Calculated properties

## monoclinic gallia, O(i), spin state with total moment 0 μB for defect charge 0 and 1 μB for defect charge -1, metastable form of the defect at charge 0
DFT (r2SCAN) results
remark: one charge is never the lowest (negative U); this method missed its lab check
acceptor ionization energy (0/-1): 2.37 eV
E_CBM - E(0/-1): 0.66 eV

## Mo(211) surface carrying 1.0 adsorbed nitrogen atoms per nm², with no termination before adsorption, reaction NH3(g) → N(surface) + 3/2 H2(g), periodic surface cell, 0.97 nm² in area
RPBE//r²SCAN+rVV10 results
remark: r2SCAN+rVV10 missed its lab check; r2SCAN+rVV10's magnetism here may be an artefact
mean differential reaction energy over the range from zero to this coverage: -0.22 eV

## ordered Mg0.5Zn0.5O [Pmc2_1], Au(Zn), chemically ordered alloy
DD-RSH-CAM results
remark: this method missed its lab check on levels
zero-phonon line for electron capture in charge state +1: 3.18 eV
reorganization energy for electron capture by the q = +1 defect: 2.05 eV
average vibrational quantum for electron capture by a centre of charge +1: 58 meV
lower limit on the Huang–Rhys factor for electron capture by a center of charge +1: 35.1
classical electron capture barrier for charge state +1: 0.16 eV
emission peak energy for radiative electron capture in charge state +1: 1.13 eV

## gallium monoarsenide, Sn(As), total magnetization (μB): 1 for q = 0, 0 for q = -1
DD-r²SCAN results
remark: such barriers missed their lab check, and real ones can be far lower
classical electron capture barrier at charge 0 from the configuration coordinate diagram: 0.84 eV